Computed values

## one Fe adatom at the A step of Ag(111), the step with a square microfacet
transition-state theory on PBEsol with r2SCAN+rVV10's prefactor results
remark: the same calculation in r2SCAN+rVV10 missed its lab check on barriers; the prefactor is assumed, and may be tenfold off
rate per path of descending the step by exchange (25 °C): 6e+08 s⁻¹
rate per path of descending the step by exchange (100 °C): 3.1e+09 s⁻¹
rate per path of descending the step by exchange (250 °C): 2e+10 s⁻¹
rate per path of descending the step by exchange (400 °C): 5.7e+10 s⁻¹

## a single Ti adatom at an A step (with a square microfacet) of Cu(111)
transition-state theory on RPBE with r2SCAN+rVV10's prefactor results
remark: the same calculation in r2SCAN+rVV10 missed its lab check on barriers; the adatom is metastable, as it's lower once it enters or rearranges the surface; the prefactor is assumed, and may be tenfold off
rate per path of descending the step by exchange (25 °C): 2.4e+07 s⁻¹
rate per path of descending the step by exchange (100 °C): 2.2e+08 s⁻¹
rate per path of descending the step by exchange (250 °C): 2.7e+09 s⁻¹
rate per path of descending the step by exchange (400 °C): 1.1e+10 s⁻¹

## one Ni adatom at the A step of Hf(0001), the step with a square microfacet
transition-state theory on PBEsol results
remark: the same calculation in r2SCAN+rVV10 missed its lab check on barriers; the prefactor is assumed, and may be tenfold off
rate per path of descending the step by exchange (25 °C): 6.1 s⁻¹
rate per path of descending the step by exchange (100 °C): 1400 s⁻¹
rate per path of descending the step by exchange (250 °C): 660000 s⁻¹
rate per path of descending the step by exchange (400 °C): 2e+07 s⁻¹

## one Sb adatom at the A step of Pd(111), the step with a square microfacet
transition-state theory on RPBE with PBEsol's prefactor results
remark: the same calculation in r2SCAN+rVV10 missed its lab check on barriers; the slab's magnetism may be an artefact; the prefactor is assumed, and may be tenfold off
rate per path of descending the step by exchange (25 °C): 5.3e+10 s⁻¹

## one Mg adatom at the A step of Pt(111), the step with a square microfacet
transition-state theory on r2SCAN+rVV10 with PBEsol's prefactor results
remark: this method missed its lab check on barriers; the slab's magnetism may be an artefact; the prefactor is assumed, and may be tenfold off
rate per path of descending the step by exchange (25 °C): 68 s⁻¹
rate per path of descending the step by exchange (100 °C): 9500 s⁻¹
rate per path of descending the step by exchange (250 °C): 2.7e+06 s⁻¹
rate per path of descending the step by exchange (400 °C): 6e+07 s⁻¹

## single Al adatom at a B-type step on Al(111) with 50% Ge in the edge row, at every other site
transition-state theory on r2SCAN+rVV10 results
remark: this method missed its lab check on barriers; the adatom is metastable, as it's lower once it enters or rearranges the surface; the added element's arrangement is assumed; the prefactor is assumed, and may be tenfold off; only a scale, as the barrier is under 3 kT
rate per path of descending the step by exchange (25 °C): 1.8e+12 s⁻¹
rate per path of descending the step by exchange (100 °C): 2.2e+12 s⁻¹
rate per path of descending the step by exchange (250 °C): 2.6e+12 s⁻¹
rate per path of descending the step by exchange (400 °C): 2.9e+12 s⁻¹